Within optB88-vdW//rev-vdW-DF2, the reaction Ru(dmpd)2* → Ru(CH3C(CH)CHC(CH2)CH3)(dmpd)* + H* on Ru(0001) precovered with 7.5 NH per nm² (1.59 nm² cell, dmpd: 2,4-dimethylpentadienyl) (remark: the same calculation in rev-vdW-DF2 missed its lab check on clean surfaces' barriers; the barrier may be too high, as the path starts above the reactants' lowest state) is found to have a transition-state energy relative to the adsorbed reactant of 0.84 eV and a transition-state energy referenced to the vapour-phase reactant of 0.37 eV.

the reaction HCOOH* → CHOH* + O* on Mo(110) precovered with 7.1 F per nm² (1.12 nm² cell) was studied in optB88-vdW//rev-vdW-DF2 (remark: the same calculation in rev-vdW-DF2 missed its lab check on clean surfaces' barriers; the layer rearranges into a higher form than its reference, and a lower one may exist; the barrier may be too high, as the path starts above the reactants' lowest state), where its transition-state energy relative to the adsorbed reactant equals 0.42 eV and its reverse activation barrier from the separately adsorbed products equals 1.09 eV.